[r2SCAN+rVV10] diyttrium tritelluride (Y2Te3) (Cmcm, #63), NM calculation: mean atomic volume = 31.9 Å³/atom
[DFT (r2SCAN)] Cr3Na2As3 (Pm, #6): mean atomic volume = 20.4 Å³/atom